First-principles data

With PBE, we obtain for cubic TlPbI$_3$ in Pm$\bar{3}$m a calculated density of 5.149 g/cm3, a mean nearest-neighbour (NN) spacing of 3.436 Å, a cell parameter a of 6.346 Å and a Tl-site bond length averaged over the 12 nearest neighbours of 4.487 Å. As measured, TlPbI3 (Cmcm) has a density of 6.6 g/cm³ (measured density).